According to LDA, hexagonal wurtzite AlN with compensating cation and N vacancies at sublattice site fractions of 2.08% and 2.08% respectively (stress-free, Al47N47 cell, uniform polarization reversal through the layered hexagonal structure) (remark: the same calculation in r2SCAN+rVV10 missed its lab check; real films switch at far lower fields) has an intrinsic coercive field from the path's steepest slope (forward) of 24.3 MV/cm and an intrinsic coercive field from the path's steepest slope (backward) of 24.4 MV/cm.
At the PBEsol level, polar Pca2₁ ZrO$_2$ with cation-site fractions of 12.5% Sc and 12.5% Ta (stress-free, one quasi-random Zr24Sc4Ta4O64 cell, uniform polarization reversal with oxygen crossing the cation planes, through Pbcm) (remark: the same calculation in r2SCAN+rVV10 missed its lab check; real films switch at far lower fields) shows an intrinsic coercive field from the path's steepest slope (forward) of 16.2 MV/cm and an intrinsic coercive field from the path's steepest slope (backward) of 15.1 MV/cm.
According to r²SCAN+rVV10, the polar Pca2₁ phase of HfO$_2$ with 3.12 cat.% Mg and compensating vacancies on 1.56% of O sites ((001) film at -1% biaxial strain, one quasi-random Hf31MgO63 cell, uniform polarization reversal with oxygen crossing the cation planes, through Pbcm) (remark: this method missed its lab check; real films switch at far lower fields) has an intrinsic coercive field from the path's steepest slope (forward) of 17.6 MV/cm and an intrinsic coercive field from the path's steepest slope (backward) of 17.5 MV/cm.
According to LDA, polar orthorhombic HfO$_2$ (space group 29) with a cation-site Ti fraction of 25% (stress-free, one quasi-random Hf24Ti8O64 cell, uniform polarization reversal with oxygen crossing the cation planes, through Pbcm) (remark: the same calculation in r2SCAN+rVV10 missed its lab check; real films switch at far lower fields) has an intrinsic coercive field from the path's steepest slope (forward) of 15.6 MV/cm and an intrinsic coercive field from the path's steepest slope (backward) of 15.7 MV/cm.
According to r²SCAN+rVV10, boron-doped wurtzite GaN (20.8% of cation sites) (stress-free, one quasi-random Ga38B10N48 cell, uniform polarization reversal through the layered hexagonal structure) (remark: this method missed its lab check; real films switch at far lower fields) has an intrinsic coercive field from the path's steepest slope (forward) of 39.0 MV/cm and an intrinsic coercive field from the path's steepest slope (backward) of 37.0 MV/cm.
According to r2SCAN, scandium-doped wurtzite AlN (8.33% of cation sites) ((0001) film at -3% biaxial strain, one quasi-random Al44Sc4N48 cell, uniform polarization reversal through the layered hexagonal structure) (remark: the same calculation in r2SCAN+rVV10 missed its lab check; real films switch at far lower fields) has an intrinsic coercive field from the path's steepest slope (forward) of 49.4 MV/cm and an intrinsic coercive field from the path's steepest slope (backward) of 49.4 MV/cm.
According to r²SCAN+rVV10, polar orthorhombic (Pca21) ZrO2 with La on 3.12% of the cation sites and Nb on 3.12% of the cation sites (stress-free, one quasi-random Zr30LaNbO64 cell, uniform polarization reversal through the tetragonal structure) (remark: this method missed its lab check; real films switch at far lower fields) has an intrinsic coercive field from the path's steepest slope (forward) of 9.4 MV/cm and an intrinsic coercive field from the path's steepest slope (backward) of 9.5 MV/cm.
At the LDA level, polar orthorhombic (Pca21) Hf0.5Zr0.5O2 with Ga on 6.25% of the cation sites and compensating vacancies on 1.56% of the O sites ((001) film at -1% biaxial strain, one quasi-random Hf15Zr15Ga2O63 cell, uniform polarization reversal with oxygen crossing the cation planes, through Pbcm) (remark: the same calculation in r2SCAN+rVV10 missed its lab check; real films switch at far lower fields) shows an intrinsic coercive field from the path's steepest slope (forward) of 16.7 MV/cm and an intrinsic coercive field from the path's steepest slope (backward) of 15.1 MV/cm.
According to r²SCAN+rVV10, yttrium-doped wurtzite Al$_{0.67}$Sc$_{0.33}$N (4.17% of cation sites) (stress-free, one quasi-random Al30Sc16Y2N48 cell, uniform polarization reversal through the layered hexagonal structure) (remark: this method missed its lab check; real films switch at far lower fields) has an intrinsic coercive field from the path's steepest slope (forward) of 12.4 MV/cm and an intrinsic coercive field from the path's steepest slope (backward) of 13.0 MV/cm.
At the r²SCAN+rVV10 level, polar orthorhombic Hf$_{0.5}$Zr$_{0.5}$O$_2$ (space group 29) with a cation-site Ce fraction of 6.25% ((001) film at +2% biaxial strain, one quasi-random Hf15Zr15Ce2O64 cell, uniform polarization reversal with oxygen crossing the cation planes, through Pbcm) (remark: this method missed its lab check; real films switch at far lower fields) shows an intrinsic coercive field from the path's steepest slope (forward) of 14.6 MV/cm and an intrinsic coercive field from the path's steepest slope (backward) of 14.5 MV/cm.
According to LDA, wurtzite Al0.67Sc0.33N with La on 16.7% of the cation sites ((0001) film at +2% biaxial strain, one quasi-random Al24Sc16La8N48 cell, uniform polarization reversal through the layered hexagonal structure) (remark: the same calculation in r2SCAN+rVV10 missed its lab check; real films switch at far lower fields) has an intrinsic coercive field from the path's steepest slope (forward) of 15.9 MV/cm and an intrinsic coercive field from the path's steepest slope (backward) of 20.1 MV/cm.
According to PBEsol, wurtzite-structure AlN containing 4.17 at.% zinc and 4.17 at.% zirconium relative to total cations (stress-free, one quasi-random Al44Zn2Zr2N48 cell, uniform polarization reversal through the layered hexagonal structure) (remark: the same calculation in r2SCAN+rVV10 missed its lab check; real films switch at far lower fields) has an intrinsic coercive field from the path's steepest slope (forward) of 24.1 MV/cm and an intrinsic coercive field from the path's steepest slope (backward) of 24.2 MV/cm.
According to r²SCAN+rVV10, polar orthorhombic (Pca21) HfO2 with Ce on 6.25% of the cation sites ((111) film at +2% biaxial strain, one quasi-random Hf30Ce2O64 cell, uniform polarization reversal with the polar and spacer layers swapping roles) (remark: this method missed its lab check; another path to the same state is lower; real films switch at far lower fields) has an intrinsic coercive field from the path's steepest slope (forward) of 13.7 MV/cm and an intrinsic coercive field from the path's steepest slope (backward) of 13.6 MV/cm.
At the r2SCAN level, polar Pca2₁ HfO$_2$ with cation-site fractions of 6.25% Y and 6.25% Ta (stress-free, one quasi-random Hf28Y2Ta2O64 cell, uniform polarization reversal with the polar and spacer layers swapping roles) (remark: the same calculation in r2SCAN+rVV10 missed its lab check; another path to the same state is lower; real films switch at far lower fields) shows an intrinsic coercive field from the path's steepest slope (forward) of 15.7 MV/cm and an intrinsic coercive field from the path's steepest slope (backward) of 17.0 MV/cm.
According to PBEsol, Pca21-phase HfO$_2$ doped with 6.25% Y and 3.12% Ce (cation-site basis) and containing 1.56% compensating O vacancies (O-site basis) (stress-free, one quasi-random Hf29Y2CeO63 cell, uniform polarization reversal with the polar and spacer layers swapping roles) (remark: the same calculation in r2SCAN+rVV10 missed its lab check; another path to the same state is lower; real films switch at far lower fields) has an intrinsic coercive field from the path's steepest slope (forward) of 16.1 MV/cm and an intrinsic coercive field from the path's steepest slope (backward) of 12.3 MV/cm.
According to r²SCAN+rVV10, wurtzite GaN with In on 4.17% of the cation sites (stress-free, one quasi-random Ga46In2N48 cell, uniform polarization reversal through the layered hexagonal structure) (remark: this method missed its lab check; real films switch at far lower fields) has an intrinsic coercive field from the path's steepest slope (forward) of 40.3 MV/cm and an intrinsic coercive field from the path's steepest slope (backward) of 40.2 MV/cm.